Computed values

cyclo[C(CH₃)(SiI₂)CHCHCHCH]* → MeCp* + SiI₂* on Si-terminated PtSi(011) (b < a < c); harmonic transition-state theory on rev-vdW-DF2 (remark: this method missed its lab check on barriers); log10 of the forward rate constant in s⁻¹ (200 °C): -0.1; log10 of the forward rate constant in s⁻¹ (300 °C): 2.4; log10 of the forward rate constant in s⁻¹ (400 °C): 4.1; log10 of the backward rate constant in s⁻¹ (300 °C, per site at unit coverages): 3.9
the aqueous cleavage of the Sn-O bond of Sn(OH)3-OSn(OH)3 (a cluster model of SnO2) by HF, 2 further explicit waters, etchant at 1 mol/L, an alternative to the lowest path found, a path on which the metal first binds the new group; PBE0-D3(BJ)/SMD//B3LYP-D4 (remark: this method missed its lab check; the metal has fewer neighbors than in many solids, so may react far more easily than its film; the metal may hold too few waters; ωB97M-V's barriers on metals are below measured ones; forms with a further bridge, which can be much lower, were left out); Gibbs energy barrier at 25 °C (largest rise from the reactants or any minimum reached first): 39.5 kJ/mol
gas-phase dissociation Sn(vinyl) → Sn + C2H3; B2GP-PLYP-D3(BJ)//ωB97X-D3(BJ) (remark: not checked against measurements; an atom's spin-orbit lowering may be too small); bond dissociation energy at 0 K: 2.69 eV
Si(100)-(2×1):Cl with one Cl per dimer atom, reaction Mo(CO)6 → Mo(CO)5* + CO, 1.18 nm² of surface per supercell; optB88-vdW//r2SCAN+rVV10 (remark: r2SCAN+rVV10 missed its lab check on barriers); activation barrier (from the adsorbed state): 1.47 eV; transition-state energy (relative to the separated reactants): 1.04 eV
pair of neutral Na and In atoms in vacuum, lowest state found, E(AB) − E(A) − E(B); scalar-relativistic ωB97M-V (remark: not checked against measurements); interaction energy (0.5 Å apart): 1050.5 eV; interaction energy (0.6 Å apart): 596.6 eV; interaction energy (0.7 Å apart): 362.5 eV; interaction energy (0.8 Å apart): 232.8 eV; interaction energy (0.9 Å apart): 152.7 eV; interaction energy (1 Å apart): 97.15 eV
tetragonal (P42/nmc) phase of ZrO₂ doped with Sr on 3.12% of cation sites, with 1.56% of the O sites vacant for charge compensation, coherent with the (111) plane of the polar phase at -2% biaxial strain, in its own most stable orientation, one SQS supercell (Zr₃₁SrO₆₃); LDA (remark: the same calculation in r2SCAN+rVV10 missed its lab check); mean static permittivity (at fixed strain): 42.8; static permittivity normal to the film (at fixed strain, with its fourfold axis at about 55° to the film's normal): 56.1; lowest principal static permittivity (at fixed strain): 22.6; middle principal static permittivity (at fixed strain): 37.8; highest principal static permittivity (at fixed strain): 67.9
surface reaction SiH₂F_ads → SiHF_ads + H_ads on CoSi(100), Co/Si termination; rev-vdW-DF2; Si-H distance in the transition state (breaking bond): 2.37 Å; magnitude of the transition state's imaginary frequency (rigid slab): 56 cm-1; net Bader charge on the adsorbate in the transition state: -0.08 e; zero-point correction to the forward barrier: -0.08 eV
pair of neutral B and Al atoms in vacuum, unrestricted formalism, lowest electronic state obtained; scalar-relativistic r2SCAN; net number of unpaired spins (0.7 Å apart): 2; net number of unpaired spins (0.8 Å apart): 2; net number of unpaired spins (0.9 Å apart): 2; net number of unpaired spins (1 Å apart): 2; net number of unpaired spins (1.1 Å apart): 2; net number of unpaired spins (1.2 Å apart): 2
amorphous SiO₂ with 4.1 F atoms/nm², C atom (in CH3; bonded to 3 H, and to Si of the surface) of reacted AlMe2Cl (split into CH3AlCl (on O) and CH3 (on Si)), surface concentration Γ = 0.69 nm⁻²; r2SCAN on r2SCAN+rVV10 geometries (remark: one small patch, and a learned potential made the glass; the surface is metastable, as it has a lower form; other products may be lower); Bader charge of C (ground state): -0.82 e; Bader charge of C (with the core hole, counting its charge): -1.47 e; adsorbate's gain of Bader electrons with the core hole (which overstates the charge transfer): 0.22
reactant complex of the gas-phase protolysis WH2Cp2 + HI → WH2CpI + CpH, calculated as a singlet; ωB97X-D3(BJ); W-C distance (bond that the reaction breaks): 2.23 Å; W-C Mayer bond order (bond that the reaction breaks): 2.49; H-I distance (bond that the reaction breaks): 1.66 Å; H-I Mayer bond order (bond that the reaction breaks): 0.81; W-I distance (bond that the reaction forms): 4.22 Å; W-I Mayer bond order (bond that the reaction forms): 0.07
reaction acac* → CH3C(CH)O* + CH3CO* on Ir(211), acac: acetylacetonate; optB88-vdW//rev-vdW-DF2 (remark: the same calculation in rev-vdW-DF2 missed its lab check); activation barrier from the adsorbed reactant: 0.64 eV
SiGe:In (F-43m, [In] = 1.5×10²¹ cm⁻³, 6.25% of the Si sublattice), ordered alloy, periodically repeated neutral dopants, lattice constants fixed at the undoped r2SCAN values, no SOC; HSE06 on r2SCAN geometries (remark: not checked against measurements; the mass is rough, as the band is strongly mixed); band velocity relative to the undoped band's (corrected for the array's band folding, at the Fermi surface): 0.99